| Crystal | Functional | Nearest-neighbour distance to S at the saddle point for the most facile hop [angstrom] | h_TS of the easiest hop (zero at the clean surface's outermost atom) [angstrom] | QTAIM (Bader) charge at the saddle point of the lowest-barrier hop [e] | Magnitude of the adatom's Hirshfeld magnetic moment (spin only) at the easiest hop's transition state [μB] |
|---|---|---|---|---|---|
| W_1 on monolayer MoS2 | r2SCAN+rVV10 | 2.43 | 1.84 | 0.59 | 4.43 |